First-principles data

InMg2Ni3 (P63/mmc) | r2SCAN meta-GGA | perceptual lightness L* 78 | a* 5 | CIELAB b* 7 | CIE 1976 a,b chroma 9
PrCuSi (P63/mmc) | r2SCAN meta-GGA | perceptual lightness L* 64 | a* 12 | CIELAB b* 4 | CIE 1976 a,b chroma 12
CuPd6Pt5 (Cmmm) | r2SCAN meta-GGA | perceptual lightness L* 89 | a* 1 | CIELAB b* 4 | CIE 1976 a,b chroma 4
La4PtRh (P21/m) | r2SCAN meta-GGA | perceptual lightness L* 79 | a* 1 | CIELAB b* 8 | CIE 1976 a,b chroma 8